Crystal  System  Theory  Remark  Result
interstitial O at the Si0.75Ge0.25/Si(110) interface  1.19 × 10¹⁴ atoms per square centimeter  HSE06  the alloy is an ordered stand-in  energy of an interstitial in Si away from the interface, relative to the main interface site 0.11 eV; energy of the interstitial configuration at the interface, measured from the primary interface site 0.00 eV; energy of an interstitial in bulk Si0.75Ge0.25 relative to the main interface site 0.01 eV
SiO2/4H-SiC(0001) junction with an interfacial F interstitial  1.74 × 10¹⁴ atoms per square centimeter  HSE06  a nearly equal site gives another shift; energies inside the oxide are probably several eV too high; an idealized interface; this method failed its lab check  ΔE of the interstitial in bulk 4H-SiC, referenced to the main interface site 3.03 eV; energy of the interstitial configuration at the interface, measured from the primary interface site 0.00 eV; energy of an interstitial in bulk SiO2 relative to the main interface site 0.49 eV
C in place of Si at the interface of ZrSi2(010) on Si(001)  1.69×10¹⁴ per cm²  r2SCAN  another sort of site lies lower; the contact is strongly strained; a lone dopant may differ; an idealized interface; this method failed its lab check  energy of an interstitial in bulk ZrSi2 relative to the main interface site 0.41 eV; E_rel (Si site, ZrSi2 interior, main interface site = 0) 1.37 eV
substitutional As on the N site at the Al0.25Ga0.75N/GaN(0001) interface  2.85 × 10¹⁴ atoms per square centimeter  HSE06  -  E_rel (N site, GaN interior, main interface site = 0) 0.02 eV; site energy w.r.t. the main interface site (substituting for N, 4th GaN atomic layer) 0.00 eV; energy at the N site in the second atomic layer of GaN relative to the main interface site 0.01 eV; E_rel (N site, Al0.25Ga0.75N interior, main interface site = 0) 0.33 eV
Ga in place of Si at the interface of C54-TiSi2(111) on Si(001)  1.12×10¹⁴ per cm²  r2SCAN  an idealized interface; this method failed its lab check  energy difference ΔE for Si-site substitution in bulk-like Si, measured from the main interface site 0.97 eV; energy change on moving the dopant from the main interface site to the Si lattice site in the seventh atomic layer on the Si side 0.85 eV; E_rel (substitutional, Si atomic layer 3, main interface site = 0) 0.30 eV; E(Si site, 2nd atomic layer of Si) − E(main interface site) 0.03 eV; E(Si site, 1st atomic layer of Si) − E(main interface site) 0.00 eV; substitutional impurity energy on the Si site in bulk C54-TiSi2, relative to the main interface site 0.73 eV
Ga in place of Ge or Si at the interface of CoSi2(001) on Si0.5Ge0.5(001)  1.62×10¹⁴ per cm²  r2SCAN  another sort of site lies lower; the contact is strongly strained; an idealized interface; this method failed its lab check  E_rel (Ge site, Si0.5Ge0.5 interior, main interface site = 0) 0.48 eV; E_rel (Si site, Si0.5Ge0.5 interior, main interface site = 0) 0.45 eV; energy for Si-site substitution in the seventh Si0.5Ge0.5 atomic plane with respect to the main interfacial site 0.41 eV; ΔE vs. main interface site (Si site, 3rd atomic layer of Si0.5Ge0.5) 0.29 eV; energy at the Si site in the second atomic layer of Si0.5Ge0.5 relative to the main interface site 0.16 eV; energy at the Ge site in the second atomic layer of Si0.5Ge0.5 relative to the main interface site 0.15 eV
substitutional Zr on the Ni site at the NiSi0.5Ge0.5(010)/Si0.5Ge0.5(001) interface  1.62 × 10¹⁴ atoms per square centimeter  r2SCAN  another sort of site lies lower; a lone dopant may differ; an idealized interface; this method failed its lab check  E_rel (Ge site, Si0.5Ge0.5 interior, main interface site = 0) 2.70 eV; E_rel (Si site, Si0.5Ge0.5 interior, main interface site = 0) 2.65 eV; energy at the Ni site in the second atomic layer of NiSi0.5Ge0.5 relative to the main interface site 0.00 eV; ΔE vs. main interface site (Si site, 3rd atomic layer of NiSi0.5Ge0.5) -0.16 eV; ΔE vs. main interface site (Ni site, 3rd atomic layer of NiSi0.5Ge0.5) 1.02 eV; ΔE vs. main interface site (Ge site, 3rd atomic layer of NiSi0.5Ge0.5) -0.06 eV
substitutional C at the SiO2/Si(111) interface, Si site, abrupt interface model  1.95 × 10¹⁴ atoms per square centimeter  r2SCAN  energies inside the oxide are probably several eV too high; an idealized interface; this method failed its lab check  energy difference ΔE for Si-site substitution in bulk-like Si, measured from the main interface site 0.89 eV; energy for Si-site substitution in the sixth atomic plane of Si with respect to the main interfacial site 0.79 eV; E_rel (substitutional, Si atomic layer 3, main interface site = 0) 0.64 eV; E(Si site, 2nd atomic layer of Si) − E(main interface site) 0.00 eV; E(Si site, 1st atomic layer of Si) − E(main interface site) 2.55 eV; energy of an interstitial in bulk SiO2 relative to the main interface site 3.58 eV
TiSi(111)/Si(001) contact with Te dopant atoms on interfacial Si sites  1.12 × 10¹⁴ atoms per square centimeter  r2SCAN  a lone dopant may differ; an idealized interface; this method failed its lab check  energy difference ΔE for Si-site substitution in bulk-like Si, measured from the main interface site 1.86 eV; energy change on moving the dopant from the main interface site to the Si lattice site in the seventh atomic layer on the Si side 1.85 eV; E_rel (substitutional, Si atomic layer 3, main interface site = 0) 0.66 eV; E(Si site, 2nd atomic layer of Si) − E(main interface site) 0.34 eV; E(Si site, 1st atomic layer of Si) − E(main interface site) 0.00 eV; E_rel (Si site, TiSi interior, main interface site = 0) 2.23 eV
Be in place of Al or Ga at the interface of Al0.25Ga0.75As on GaAs(001)  1.56×10¹⁴ per cm²  r2SCAN  -  E_rel (Ga site, GaAs interior, main interface site = 0) -0.03 eV; energy for Ga-site substitution in the seventh GaAs atomic plane with respect to the main interfacial site -0.02 eV; ΔE vs. main interface site (Ga site, 3rd atomic layer of GaAs) 0.00 eV; total energy with the impurity replacing Ga in the first atomic layer of GaAs minus that with it at the main interface site 0.02 eV; energy at the Ga site in the second atomic layer of Al0.25Ga0.75As relative to the main interface site 0.04 eV; energy at the Al site in the second atomic layer of Al0.25Ga0.75As relative to the main interface site 0.02 eV
Ge/Si0.25Ge0.75(001) heterojunction with Na incorporated interstitially at the interface  1.59 × 10¹⁴ atoms per square centimeter  HSE06  the alloy is an ordered stand-in  energy of an interstitial in bulk Si0.25Ge0.75 relative to the main interface site -0.02 eV; energy of the interstitial configuration at the interface, measured from the primary interface site 0.00 eV; energy of an interstitial in Ge away from the interface, relative to the main interface site 0.03 eV
substitutional Sn on Ge or Si sites at the Si0.75Ge0.25/Si(001) interface  1.69 × 10¹⁴ atoms per square centimeter  HSE06  the alloy is an ordered stand-in  energy difference ΔE for Si-site substitution in bulk-like Si, measured from the main interface site 0.02 eV; E_rel (substitutional, Si atomic layer 3, main interface site = 0) 0.00 eV; E(Si site, 2nd atomic layer of Si) − E(main interface site) 0.00 eV; E_rel (Si site, Si0.75Ge0.25 interior, main interface site = 0) 0.00 eV
B_Si substitutional impurity at the PtSi(001)∥Si(001) interface  0.84 × 10¹⁴ atoms per square centimeter  r2SCAN  another sort of site lies lower; an idealized interface; this method failed its lab check  E_rel (Si site, PtSi interior, main interface site = 0) 1.01 eV
Na as an interstitial at the interface of SiO2 on Si0.5Ge0.5(001)  1.62×10¹⁴ per cm²  r2SCAN  a nearly equal site gives another shift; energies inside the insulator are largely the cost of charging the slab; a lone dopant may differ; an idealized interface; this method failed its lab check  energy of an interstitial in bulk Si0.5Ge0.5 relative to the main interface site 1.95 eV; energy of the interstitial configuration at the interface, measured from the primary interface site 0.00 eV; energy of an interstitial in bulk SiO2 relative to the main interface site 1.08 eV
Al substituting for Ge or Si at the Ge/Si(111) heterointerface  1.95 × 10¹⁴ atoms per square centimeter  r2SCAN  -  E(Ge site, 2nd atomic layer of Ge) − E(main interface site) 0.00 eV; energy difference ΔE for Ge-site substitution in bulk-like Ge, measured from the main interface site -0.07 eV
substitutional Te on the N site at the TiN(111)/GaN(10-10) interface  3.03 × 10¹⁴ atoms per square centimeter  r2SCAN  the contact is strongly strained; a lone dopant may differ; an idealized interface; this method failed its lab check on Si and Ge  E_rel (N site, GaN interior, main interface site = 0) 3.82 eV; ΔE (replacing N in GaN atomic layer 6, with respect to the main interface site) 3.52 eV; ΔE vs. main interface site (N site, 3rd atomic layer of GaN) 1.99 eV; total energy with the impurity replacing N in the first atomic layer of GaN minus that with it at the main interface site 0.77 eV; total energy with the impurity replacing N in the first atomic layer of TiN minus that with it at the main interface site 0.00 eV; E_rel (N site, TiN interior, main interface site = 0) 5.32 eV
interstitial O at the TiN(001)/Si(001) interface  1.35 × 10¹⁴ atoms per square centimeter  HSE06  the contact is strongly strained; an idealized interface; the same calculation in r2SCAN failed its lab check  energy of an interstitial in Si away from the interface, relative to the main interface site 1.64 eV; energy of the interstitial configuration at the interface, measured from the primary interface site 0.00 eV; energy of an interstitial in bulk TiN relative to the main interface site 5.50 eV
Se substituting for Ge or Si at the interface between Si0.5Ge0.5 and the Ge(001) substrate  1.55 × 10¹⁴ atoms per square centimeter  r2SCAN  the alloy is an ordered stand-in  energy difference ΔE for Ge-site substitution in bulk-like Ge, measured from the main interface site 0.19 eV; energy for Ge-site substitution in the sixth atomic plane of Ge with respect to the main interfacial site 0.19 eV; E_rel (substitutional, Ge atomic layer 3, main interface site = 0) 0.18 eV; E(Ge site, 2nd atomic layer of Ge) − E(main interface site) 0.15 eV; E(Ge site, 1st atomic layer of Ge) − E(main interface site) 0.15 eV; total energy with the impurity replacing Si in the first atomic layer of Si0.5Ge0.5 minus that with it at the main interface site 0.14 eV
Co in place of W at the interface of WSi2(110) on Si(001)  1.12×10¹⁴ per cm²  HSE06  another sort of site lies lower; an idealized interface; the same calculation in r2SCAN failed its lab check  energy of the interstitial configuration at the interface, measured from the primary interface site -0.36 eV; energy at the W site in the second atomic layer of WSi2 relative to the main interface site 0.00 eV
Tl substituting for Ge or Si at the Ge/Si(001) heterointerface  1.69 × 10¹⁴ atoms per square centimeter  r2SCAN  -  E(Ge site, 2nd atomic layer of Ge) − E(main interface site) 0.00 eV; energy difference ΔE for Ge-site substitution in bulk-like Ge, measured from the main interface site -0.08 eV
Be substituting for Ge or Si at the interface between Si0.5Ge0.5 and the Ge(001) substrate  1.55 × 10¹⁴ atoms per square centimeter  r2SCAN  the alloy is an ordered stand-in  E_rel (Ge site, Si0.5Ge0.5 interior, main interface site = 0) 0.50 eV; E_rel (Si site, Si0.5Ge0.5 interior, main interface site = 0) 0.48 eV
substitutional Te at the SiO2/Si(111) interface, Si site, abrupt interface model  1.95 × 10¹⁴ atoms per square centimeter  r2SCAN  another sort of site lies lower; energies inside the oxide are probably several eV too high; a lone dopant may differ; an idealized interface; this method failed its lab check  E_rel (Si site, SiO2 interior, main interface site = 0) 5.69 eV; E_rel (O site, SiO2 interior, main interface site = 0) -0.47 eV
interstitial Br at the Ge/Si(110) interface  1.59 × 10¹⁴ atoms per square centimeter  r2SCAN  another sort of site lies lower  energy of an interstitial in Si away from the interface, relative to the main interface site 0.25 eV; energy difference ΔE for Si-site substitution in bulk-like Si, measured from the main interface site 0.20 eV; E(Ge site, 1st atomic layer of Ge) − E(main interface site) -0.27 eV; E(Ge site, 2nd atomic layer of Ge) − E(main interface site) -0.36 eV; energy of the interstitial configuration at the interface, measured from the primary interface site 0.00 eV; energy difference ΔE for Ge-site substitution in bulk-like Ge, measured from the main interface site -0.46 eV
Te_Si substitutional impurity at the NiSi2(001)∥Si(001) interface  1.69 × 10¹⁴ atoms per square centimeter  r2SCAN  a lone dopant may differ; an idealized interface; this method failed its lab check  energy at the Si site in the second atomic layer of NiSi2 relative to the main interface site 0.04 eV; E_rel (Si site, NiSi2 interior, main interface site = 0) 1.23 eV
Ge substituting for Si at the type-A CoSi2(111)/Si(111) interface  1.95 × 10¹⁴ atoms per square centimeter  r2SCAN  the contact is strongly strained; an idealized interface; this method failed its lab check  energy difference ΔE for Si-site substitution in bulk-like Si, measured from the main interface site 0.01 eV; energy for Si-site substitution in the sixth atomic plane of Si with respect to the main interfacial site 0.01 eV; E_rel (substitutional, Si atomic layer 3, main interface site = 0) 0.00 eV; E(Si site, 2nd atomic layer of Si) − E(main interface site) 0.01 eV; E(Si site, 1st atomic layer of Si) − E(main interface site) 0.11 eV; total energy with the impurity replacing Si in the first atomic layer of CoSi2 minus that with it at the main interface site 0.56 eV
Mn substituting for Ga or In at the In0.5Ga0.5As/InP(001) interface  1.43 × 10¹⁴ atoms per square centimeter  r2SCAN  -  E_rel (Ga site, In0.5Ga0.5As interior, main interface site = 0) -0.05 eV
TiSi(101)/Si(001) contact with Sn dopant atoms on interfacial Si sites  1.69 × 10¹⁴ atoms per square centimeter  r2SCAN  an idealized interface; this method failed its lab check  energy difference ΔE for Si-site substitution in bulk-like Si, measured from the main interface site 0.29 eV; energy change on moving the dopant from the main interface site to the Si lattice site in the seventh atomic layer on the Si side 0.26 eV; E_rel (substitutional, Si atomic layer 3, main interface site = 0) 0.19 eV; E(Si site, 2nd atomic layer of Si) − E(main interface site) 0.12 eV; E(Si site, 1st atomic layer of Si) − E(main interface site) 0.15 eV; total energy with the impurity replacing Si in the first atomic layer of TiSi minus that with it at the main interface site 0.00 eV
S_Si substitutional impurity at the PtSi(001)∥Si(001) interface  0.84 × 10¹⁴ atoms per square centimeter  HSE06  another sort of site lies lower; an idealized interface; the same calculation in r2SCAN failed its lab check  energy difference ΔE for Si-site substitution in bulk-like Si, measured from the main interface site 2.20 eV; E_rel (substitutional, Si atomic layer 3, main interface site = 0) 0.44 eV; E(Si site, 1st atomic layer of Si) − E(main interface site) 0.00 eV; energy of the interstitial configuration at the interface, measured from the primary interface site -0.54 eV; E_rel (Si site, PtSi interior, main interface site = 0) 2.93 eV
N substituting for As or P at the In0.5Al0.5As/InP(001) interface  1.43 × 10¹⁴ atoms per square centimeter  r2SCAN  -  E_rel (P site, InP interior, main interface site = 0) 0.32 eV; ΔE (replacing P in InP atomic layer 6, with respect to the main interface site) 0.32 eV; site energy w.r.t. the main interface site (substituting for P, 4th InP atomic layer) 0.31 eV; energy at the P site in the second atomic layer of InP relative to the main interface site 0.33 eV; total energy with the impurity replacing As in the first atomic layer of In0.5Al0.5As minus that with it at the main interface site 0.00 eV; E_rel (As site, In0.5Al0.5As interior, main interface site = 0) -0.23 eV
F as an interstitial at the interface of NiGe(001) on Ge(001)  1.03×10¹⁴ per cm²  r2SCAN  another sort of site lies lower; the contact is strongly strained; an idealized interface; this method failed its lab check  energy of an interstitial in Ge away from the interface, relative to the main interface site 1.62 eV; energy of the interstitial configuration at the interface, measured from the primary interface site 0.00 eV; E_rel (Ni site, NiGe interior, main interface site = 0) 2.47 eV; energy of an interstitial in bulk NiGe relative to the main interface site 2.63 eV
MoSi2(001)/Si(110) contact with N dopant atoms on interfacial Si sites  1.59 × 10¹⁴ atoms per square centimeter  HSE06  another sort of site lies lower; the contact is strongly strained; a lone dopant may differ; an idealized interface; the same calculation in r2SCAN failed its lab check  energy difference ΔE for Si-site substitution in bulk-like Si, measured from the main interface site 1.99 eV; E(Si site, 2nd atomic layer of Si) − E(main interface site) 0.00 eV; energy of the interstitial configuration at the interface, measured from the primary interface site -0.66 eV; E_rel (Si site, MoSi2 interior, main interface site = 0) 4.48 eV
Te in place of Si at the interface of NiSi(010) on Si(001)  1.69×10¹⁴ per cm²  r2SCAN  a nearly equal site gives another shift; a lone dopant may differ; an idealized interface; this method failed its lab check  energy difference ΔE for Si-site substitution in bulk-like Si, measured from the main interface site 1.24 eV; energy change on moving the dopant from the main interface site to the Si lattice site in the seventh atomic layer on the Si side 1.23 eV; E_rel (substitutional, Si atomic layer 3, main interface site = 0) 0.50 eV; E(Si site, 2nd atomic layer of Si) − E(main interface site) 0.00 eV; E(Si site, 1st atomic layer of Si) − E(main interface site) 0.20 eV; total energy with the impurity replacing Si in the first atomic layer of NiSi minus that with it at the main interface site 0.49 eV